Calculated properties

Q: What does rev-vdW-DF2 give for the reaction Ru(acac)2(CO)2* → Ru(CH3C(O)CHC(CH2)O)(acac)(CO)2* + H* on Ru(0001) precovered with 12.6 Si per nm² (1.59 nm² cell, acac: acetylacetonate) (remark: this method missed its lab check on clean surfaces' barriers; the layer has a lower arrangement that the search missed; the barrier may be far too high, as the path may not begin at the reactant's lowest pose; the surface itself rearranges; the layer rearranges into a lower form than its reference; the search may have missed a lower arrangement of the layer; only an estimate, as no saddle converged)?
A: The energy of the transition state relative to the gas-phase reactant is -0.09 eV.

Q: What does rev-vdW-DF2 give for the Ir(111) surface with adsorbed Ir(acac)2 (acac: acetylacetonate)?
A: The shortest bond from adsorbate Ir to surface Ir is 2.62 Å, the shortest bond from adsorbate C to surface Ir is 2.28 Å, the longest C-C bond length within the adsorbate is 1.50 Å, the Ir-O bond length within the adsorbate is 2.00 Å and the C-O bond length within the adsorbate is 1.27 Å.

Task: estimate the CCSD(T)//ωB97X-D3(BJ) result for the gas-phase dissociative ionization e⁻ + nPrNH2 → NH2CH2CH2⁺ (rearranged) + CH3 + 2 e⁻ (parent molecule: propylamine).
Answer: thermochemical threshold energy at 0 K 9.03 eV

Task: estimate the HISS result for F on O's site in amorphous In-Ga-Zn oxide (In:Ga:Zn = 5:1:3) (at an O site originally bonded to Ga at 1.79 Å, Zn at 1.88 Å, In at 2.10 Å) (remark: a learned potential made the glass; not checked against measurements; one site in one model; includes a lasting rearrangement of the glass).
Answer: transition level below conduction band (+1/-1) -0.92 eV

Q: What does RPBE give for Ni substituting for Al at the Σ5 (210)[001] symmetric tilt grain boundary in L1_2-Al<sub>3</sub>Sc (one solute atom per 1.12 nm²) (remark: not checked against measurements)?
A: The Rice-Wang change in the work of separation per solute atom (negative if embrittling) (solute at its most stable site on either fracture surface) is 0.98 eV.

Q: What does LDA + Kubo-Greenwood on PBEsol geometries give for randomly placed interstitial O atoms in PtSi (space group Pnma) (12.0 per 100 lattice sites, atoms at rest, averaged over directions) (remark: not checked against measurements; the perfect host distorts too; part may come from the host's own distortion; the lattice partly rebuilt itself on relaxing; a cell changed shape, which a film might not allow; not fully relaxed)?
A: The residual resistivity is 267 μΩ cm and the residual resistivity per defect concentration is 22 μΩ cm per % of sites.

Q: What does TASK give for a C dangling bond (backed by three Si) near the interface of nitrided SiO2 on 4H-SiC(11-20) (0.8 Å into the 4H-SiC from interface 2) (remark: one site in one model; the same calculation in HSE06 failed its lab check)?
A: The effective correlation energy U (charge 0) is 1.85 eV.

Q: What does r2SCAN+rVV10 give for HNCO adsorbed on bare Cu(111) (coverage 1.14 per nm², intact)?
A: The net Bader charge on the adsorbate is -0.65 e and the work function change on adsorption is 0.27 eV.